First-principles data

When InSnBr3 (R-3) is calculated with WC (remark: doubtful), the m$_e$* is 0.66 m0.
When Ca2SiGeO6 (Fm-3m) is calculated with DFT (LDA), the m$_e$* is 0.33 m0.
When Ga1 I5 Rb4 (I4, No. 79) is calculated with MS-PBEl, the m$_e$* is 0.68 m0.
When Hf1 Rb4 Te4 (I-42m, No. 121) is calculated with N12, the m$_e$* is 0.95 m0.
When Br1 C3 Cl5 Y6 (Cm, No. 8) is calculated with r2SCAN+D3(BJ) (remark: doubtful), the m$_e$* is 0.57 m0.
We ran MS2 on a free-standing 2D crystal of S2 Zr1 (R-3m, No. 166) (2 layers) and found that its m$_e$* is 0.51 m0.
When a sheet of Bi2O2ClBr (P4mm) (2 layers) is calculated with rev-vdW-DF2, the m$_e$* is 0.27 m0.
We ran DFT-r2SCAN on As1 Li6 P1 S2 Se6 (Cm, No. 8) and found that its m$_e$* is 1.10 m0.